| compound | system | functional | remark | result |
|---|---|---|---|---|
| vitreous In₂O₃ | reaction In-O + HF → In-F + H-O of one molecule with one In-O bond, single 2.08 Å bond picked for low TS energy, attacked In 5-fold coordinated by O, leaving O 3-fold coordinated by In with its other bonds at 118° and 119° to this one | r2SCAN+rVV10 | a learned potential made the glass; other bonds change too; the molecule falls apart with no barrier; the attacked bond doesn't fully break; the energy may include a settling of the glass | change in zero-point energy on reaction (from the free molecule and the empty glass) 0.11 eV |
| bare a-HfO₂ | ligand transfer O* + SiF4 → O-SiF3* + F*, which hands F to a top Hf atom (originally bonded to 5 O), 1.19 nm² surface cell | r2SCAN+rVV10 | one patch of a glass that a learned potential made | reaction ZPE change, ΔZPE_rxn (product minus separated reactants) 0.03 eV |
| hydrogen-passivated Si₀.₅Ge₀.₅(100)-2×1 surface with a single H bonded to every dimer atom | etch step (*Ge)(*GeH)(*Si)SiH + H2O2(g) → (*Ge)(*GeH)SiH(OH) + *Si(OH) (H2O2 breaking the Si-Si back bond), silicon atom with starting bonds of 1.49 Å to hydrogen, 2.36 Å to silicon and 2.40 and 2.45 Å to germanium, losing the 2.36 Å bond, 1.22 nm² simulation cell | r2SCAN+rVV10 | one random arrangement of the alloy | ΔE_ZPE for forming the product from the separated reactants 0.06 eV |
| amorphous SiO2 with 4.1 OH per nm² | reaction O-H* + O-Ru(C5H5)* → (O)2Ru* + CpH (later ligand exchange; following O-H* + RuCp2 → O-Ru(C5H5)* + CpH; the grafted Ru is bonded to one O and one OH of the surface), 1.45 nm² cell | r2SCAN+rVV10 | may be largely strain; one patch of a glass that a learned potential made | difference in zero-point energy between the separated products and the reactant state (products minus reactant) -0.09 eV |
| bare cubic TaN(100), distorted | etch step HCl(g) → Cl (on 1 Ta) + H (on 1 N) (HCl splitting its H-Cl bond, starting over Ta and N), 1.54 nm² surface cell | r2SCAN+rVV10 | its electronic state is in doubt; the ideal slab's distortion is peculiar to this cell | reaction ZPE change, ΔZPE_rxn (product minus separated reactants) 0.16 eV |
| α-AlF₃(011̄2) with one extra AlF₃ formula unit | ligand transfer F* + Si(CH3)4 → CH3* + SiF(CH3)3, which hands CH3 to the added Al atom (originally bonded to 5 F), 1.92 nm² surface cell | r2SCAN+rVV10 | the product has a lower form | zero-point energy correction to the reaction energy, from separated reactants to separated products -0.04 eV |
| β-Si₃N₄(0001) with 6.0 surface NH₂ and 6.0 surface NH species per square nanometre | reaction N-SiH(NMe2)2* + H → N-Si(NMe2)2* + H2 (hydrogen abstraction by a radical; following N-H* + SiH(NMe2)3 → N-SiH(NMe2)2* + HNMe2; the grafted Si is bonded to one NH of the surface), 1.50 nm² surface cell | r2SCAN+rVV10 | - | zero-point energy correction to the reaction energy from the separated reactants to the separated products 0.02 eV |
| hydrogenated amorphous silicon carbonitride (a-SiCN:H, 39 at.% H, Si₃₆N₂₂C₂₈H₅₄ cell) | reaction Si-H + H2 → Si-H + H2 of one molecule with one Si-H bond, for cleavage of one typical Si–H bond of length 1.48 Å, Si center bound to 1 H, 1 N and 2 C, departing H bound to 1 Si | r2SCAN+rVV10 | the glass is a bond-switching model; an exchange, so it measures only a rearrangement of the glass | zero-point contribution to the reaction energy (referenced to the isolated molecule and the empty glass, by-product in the gas phase) 0.00 eV |